First-principles data

When MoSi [Pm-3m, cubic] is calculated with PBEsol, the N(E) within ~0.2 eV of EF is 1.158 states/eV per atom and the mean magnitude of the group velocity on the Fermi surface is 4.421 10⁵ m/s.
We ran PBEsol on MgMn2O3 [C2/m, monoclinic] and found that its E_f is -1.7 eV atom⁻¹.
When TiIr [Cmmm, orthorhombic] (-0.75% (001) biaxial strain) is calculated with LDA, the calculated band gap is 0.0 eV. As measured, unstrained TiIr (phase not stated) has a band gap of 0 eV (a metal, no gap).
We ran PBEsol on Be2STe [I-42d, tetragonal] (+3.6% (001) biaxial strain) and found that its cell volume per atom is 18 Å3/atom.